HSE06 predicts that Nb at the Zr position (Nb(Zr)) in monoclinic ZrO2 (P21/c) (charge -1, spin 1, about C1 symmetry, nucleus: O with 2 Zr at 2.01 to 2.09 Å and 1 Nb at 2.13 Å, 2.13 Å from the atom with the most spin) has a principal ¹⁷O hyperfine value (smallest in size) of 0.60 MHz, a principal ¹⁷O hyperfine value (middle in size) of 3.31 MHz, a principal ¹⁷O hyperfine value (largest in size) of 6.04 MHz and a core-polarization part of the isotropic ¹⁷O hyperfine coupling of 0.92 MHz.

r2SCAN-D4//ωB97X-D3(BJ) predicts that the reactant adduct of the vapor-phase abstraction step IrCl(CO)3 + SiH3 → Ir(CO)3 + SiH3Cl (in the doublet electronic state) (remark: not checked against measurements; strong spin-orbit coupling is left out) has an enthalpy at 298 K relative to the separated reactants of -149.7 kJ/mol.

r2SCAN+rVV10//rev-vdW-DF2 predicts that Al(C2H5)3* on Al-terminated Al3Ti(110) precovered by CH3* at 7.1 nm⁻² (slab cell with a surface area of 1.4 nm²) (remark: the layer has a lower arrangement that the search missed; the search may have missed a lower arrangement of the layer; the layer is metastable; a rough estimate, and no saddle; the path's top lies elsewhere) has an energy to press the molecule through the layer, relative to the gas of 0.67 eV.

rev-vdW-DF2 predicts that the reaction Ir(EtCp)(chd)* → Ir(EtCp)* + chd* on Ir(100) (chd: 1,3-cyclohexadiene) (remark: this method missed its lab check; an adsorbed state has a lower form, perhaps behind a barrier; a much lower path may exist; DFT didn't follow the whole path) has an activation barrier from the adsorbed reactant of 2.62 eV.

HSE06 predicts that Hf at the Si position next to O in an interstitial position (Hf(Si)–O(i)) in β-Si3N4 (P63/m) (μ_tot(q = -1) = 1 μB, μ_tot(q = -2) = 0 μB, q = -2 in a metastable atomic configuration) (remark: one charge is never the lowest (negative U)) has a transition level above valence band (-1/-2) of 2.31 eV and a transition level below conduction band (-1/-2) of 3.46 eV.

HSE06 gives Ca on Al's site next to Si on Al's site in α-Al2O3 (R-3c) (charge -1, spin 1/2, about C1 symmetry, nucleus: Ca with 6 O at 2.06 to 2.29 Å, part of the defect, 3.1 Å from the atom with the most spin) (remark: this charge is never the stable one) a quadrupole coupling eQVzz/h of ⁴³Ca of -4.27 MHz, a field-gradient asymmetry η of 0.34 and a net spin on the atom (in its Voronoi cell) of 0.000 electrons.

r2SCAN+rVV10 gives the band of the Si-O stretch of OH bonded to Si (one mode per cell) at the reacting site after the step O-MoCl4* + H2S → O-MoCl3(SH)* + HCl (earlier: MoCl5 binds at O-H and loses Cl as HCl) on Q³ α-cristobalite SiO2(101) surface (4.9 SiOH nm⁻²) (1.6 nm² per periodic cell) (remark: the product may have lower forms) a mean length of the stretching bonds of 1.629 Å, a Cartesian force constant between the bond's two atoms (along the bond) of 26.3 eV/Å² and a share of the named motion in the band of 69 %.

r2SCAN with a full core hole gives an O atom (neighbours Ga at 1.87 Å (which has 4 O), In at 2.08 Å (5 O), Zn at 2.08 Å (5 O), In at 2.20 Å (6 O)) in amorphous mixed oxide of indium, gallium and zinc in the atomic proportions 3:2:1 (quenched structure 8, no defects, broadening of 1 eV, energy axis shifted so the ZnO peak matches experiment) (remark: such values missed their lab check; a learned potential made the glass) an onset of the O K-edge absorption (where the cross-section reaches 0.25 Mb) of 532.63 eV, a centroid of the O K-edge absorption (over 528 to 548 eV) of 538.60 eV, a peak energy of the O K-edge absorption (1st of 2 peaks) of 536.0 eV and a peak energy of the O K-edge absorption (2nd of 2 peaks) of 543.2 eV.

r2SCAN molecular dynamics gives a primary knock-on oxygen atom in HfO2 (192-atom monoclinic baddeleyite cell at 0 K, a < b < c setting, β = 99°, one event with 42.8 eV transferred to an atom bound to 4 Hf, knocked approximately 3° away from [100] and 61° away from a bonded neighbour, with the O atom 2.8 Å ahead lying 1.1 Å off the initial line of flight) a kinetic energy of the struck atom (at 2.48 fs) of 41.35 eV, a kinetic energy of the struck atom (at 3.97 fs) of 39.39 eV, a kinetic energy of the struck atom (at 5.49 fs) of 36.59 eV, a kinetic energy of the struck atom (at 8.14 fs) of 31.05 eV, a kinetic energy of the struck atom (at 12.19 fs) of 26.70 eV and a kinetic energy of the struck atom (at 18.66 fs) of 20.55 eV.

PBEsol gives the NbOI2-type HfOCl2 monolayer (relaxed from a polar initial structure) (remark: the same calculation in r2SCAN+rVV10 missed its lab check; it has no polar well) a polar displacement of the metals along the metal-oxygen chain axis of 0.000 Å.

RPBE//r2SCAN+rVV10 predicts that the reaction Ga(C2H5)3(g) + NH2* → NH(Ga(C2H5)2)* + C2H6(g) (exchange with a surface group; the two bonds swap partners) at a surface Al atom on otherwise clean AlN(10-10) surface (neighbouring N atom carrying H, lateral cell area 1.23 nm²) (remark: not checked against measurements; crowded by its periodic images) has an activation barrier (from the adsorbed state) of 1.70 eV, a transition-state energy (relative to the separated reactants) of 1.14 eV and a reverse barrier (from the adsorbed products) of 1.37 eV.

r²SCAN predicts that a substitutional Au dopant next to a substitutional Ga dopant (Au(Si)–Ga(Si)) in Si (spin-polarized, total moment 1 μB at charge state +1 and 2 μB at charge state 0) (remark: the spin is unsure; such barriers missed their lab check, and real ones can be far lower) has a Marcus capture barrier (hole capture at charge 0) of 0.03 eV.

DD-PBE0 on r2SCAN geometries predicts that an Co atom dissolved interstitially in amorphous GeO2 (+2 charge state, Fermi level at the middle of the gap, averaged over supercells using the most stable site in each) (remark: not checked against measurements; a learned potential made the glass) has a solution energy (against a free Co atom) of -5.00 eV.

BEEF-vdW on rev-vdW-DF2 geometries gives an ordered monolayer of the carboxylic acid C7HF5O2 (R-COOH → RCOO* + ½ H2, R = pentafluorophenyl) on pristine (110) face of RuAl (3.19 × 10¹⁴ molecules/cm², 2 per cell) (remark: not checked against measurements; r2SCAN+rVV10's magnetism here may be an artefact) a reaction energy per molecule (from the uncoated surface and the gas, negative if favourable) of -1.50 eV and a work function of the uncoated surface of 4.91 eV.

optB88-vdW//rev-vdW-DF2 gives CH3CH(CH3)OH(ads) → CH3CH(CH3)O(ads) + H(ads) on Ru(0001) with 1.3 nm⁻² of preadsorbed 2,4-dimethylpentadienyl (1.59 nm² cell, dmpd: 2,4-dimethylpentadienyl) (remark: the same calculation in rev-vdW-DF2 missed its lab check on clean surfaces' barriers) an activation barrier from the adsorbed reactant of 0.64 eV.

PBEsol gives Mg impurity at a Σ19 [1-10](331) symmetric tilt GB in fcc Al (Γ = 1/0.87 atoms/nm²) (remark: the same calculation in r2SCAN missed its lab check) a segregation energy from a substitutional site in bulk Al (negative if bound) (most stable site) of -0.22 eV.